Calculated properties

[r²SCAN] Sr2Al6O11 (Pnnm): electron effective mass along the c axis = 0.44 m_0, electron mass parallel to the a-axis = 0.44 m_0, electron effective mass along b = 0.46 m_0
[r²SCAN+rVV10] C8H9N3O2 (P-1): effective mass of electrons = 9.20 m_0
[r²SCAN] Sc6RhSe2 (P-62m): magnetic polarization J = 0.053 T, spin polarisation at the Fermi level = -7 %
[r²SCAN+rVV10] Cs6Au2HCl3 (C2/m): energy offset between the first and second valence bands = 0.69 eV
[r²SCAN+rVV10] La2SeS (R-3m): unscreened Drude plasma frequency ħω_p = 3.89 eV, minimum Drude plasma frequency over polarization directions = 2.83 eV, ħω of the lowest plasmon = 11.61 eV, quasi-static Q_LSPR (−ε_1/ε_2) at 633 nm = 1.2, solar absorptance of an opaque sample = 41 %, visible transmittance T_vis at a film thickness of 10 nm = 76 %
[r²SCAN+rVV10] C16H15F3N2S (P-1): energy offset between the first and second valence bands = 0.01 eV
[r²SCAN] SrIr4Zn8 (I4/mmm): reflectance at a wavelength of 450 nm = 37 %, reflectance at a wavelength of 550 nm = 44 %, reflectance at a wavelength of 633 nm = 53 %, reflectance at a wavelength of 650 nm = 55 %
[r²SCAN] Y5Pd2Te (I4/mcm): unscreened Drude plasma frequency ħω_p = 2.08 eV, minimum Drude plasma frequency over polarization directions = 2.01 eV, ħω of the lowest plasmon = 13.11 eV, quasi-static Q_LSPR (−ε_1/ε_2) at 633 nm = 0.34, solar absorptance of an opaque sample = 45 %, visible transmittance T_vis at a film thickness of 10 nm = 37 %